We ran DFT-r2SCAN on Y2Sn3 (P-1) and found that its occupation n_4d per Y atom is 2.2, its centre of gravity of the occupied Y 4d states with respect to the Fermi energy is -2.26 eV, its occupation n_5s per Sn atom is 1.4, its centre of gravity of the occupied Sn 5s states with respect to the Fermi energy is -7.53 eV, its occupation n_5p per Sn atom is 2.8 and its centre of gravity of the occupied Sn 5p states with respect to the Fermi energy is -2.76 eV.

When LaNiGaN (P4/nmm) is calculated with DFT-r2SCAN, the occupation n_5d per La atom is 1.6, the centre of gravity of the occupied La 5d states with respect to the Fermi energy is -2.96 eV, the occupation n_4f per La atom is 0.2, the centre of gravity of the occupied La 4f states with respect to the Fermi energy is -2.29 eV, the occupation n_3d per Ni atom is 8.9 and the centre of gravity of the occupied Ni 3d states with respect to the Fermi energy is -1.81 eV.